Simulation summary

1. Mn3Fe4 (space group I4/mmm), (101) surface, 8.2 Å film: r2SCAN mean distance to the nearest neighbour 2.495 Å, distance between the film's outermost nuclei 8.824 Å, shortest distance between two atoms 2.343 Å
2. ScCu$_{2}$Si (space group Cmcm, orthorhombic), (001) surface plane, d$_{slab}$ = 6.3 Å: r2SCAN mean distance to the nearest neighbour 2.414 Å, distance between the film's outermost nuclei 5.441 Å, shortest distance between two atoms 2.255 Å